Formula & Symmetry & System & Method & Formation enthalpy [eV atom⁻¹] \\
\hline
monoclinic WSr$_{2}$O$_{5}$ & #12 & spin-paired calculation & DFT (r2SCAN) & -2.97 \\
PbI4 & I-42m & - & optB86b-vdW & -0.14 \\